When a free-standing (111) film of 4 cation layers cut from polar orthorhombic (Pca21) ZrO2 (polar axis c, bare) is calculated with r2SCAN+rVV10 (remark: not checked against measurements; includes the effect of the field from its faces' net charge), the half the slab's total excess 2D stress along the 7.17 Å lattice vector (tensile positive) is 3.16 N/m, the excess stress per surface transverse to the 7.17 Å cell edge (positive values tensile) is 2.79 N/m and the excess shear stress per face along the 7.17 Å cell edge (absolute value) is 0.38 N/m.